Computed values

missing oxygen atom near the interface of o-HfO2(100) on a-SiO2, layer: amorphous SiO2, distance from interface 2: 5.9 Å, bonded atoms: 2 Si by hybrid DFT (HSE06) (remark: one site in one model; a metastable level; this method missed its lab check; includes rebonding) → vertical level above valence band of orthorhombic HfO2 (charge +1 to 0) 3.00 eV, relaxation energy after the vertical transition (charge +1 to 0) 2.29 eV, mass-weighted displacement ΔQ between the charge states (+1/0) 2.6 amu^½ Å